Simulation summary

## InGaP<sub>2</sub>N<sub>4</sub>O<sub>2</sub> (P1)
WC results
remark: doubtful: it includes the strain energy of another functional's geometry
ΔE<sub>mix</sub> vs. Cm GaPN<sub>2</sub>O and Cm InPN<sub>2</sub>O: -0.814 meV/atom